{"compound": "amorphous indium gallium oxide with an atomic In:Ga ratio of 1:5", "system": "Ga atom (bonded to 5 O; to 4 O without the defect; 2.48 Å from the defect) at interstitial H (charge -1; as a hydroxyl; nearest metals Ga at 2.4 Å, Ga at 2.5 Å, In at 2.6 Å, Ga at 3.0 Å and Ga at 3.1 Å)", "method": "r2SCAN meta-GGA", "remark": "such values missed their lab check; a learned potential made the glass; metals trap two of the electrons, and in HSE06 such forms are almost never as stable as charge +1", "gallium-71 quadrupolar coupling C_Q [MHz]": -16.0, "electric field gradient asymmetry parameter": 0.28}
{"compound": "Ru(EtCp)2 adsorbed on Al-terminated RuAl(100) precovered with 1.9 (EtCp) per nm²", "system": "1.61 nm² surface supercell", "method": "rev-vdW-DF2", "remark": "the layer has a lower arrangement that the search missed", "r_max(C–C), adsorbate-internal bonds [Å]": 1.53, "longest ruthenium-carbon bond length in the adsorbate [Å]": 2.19}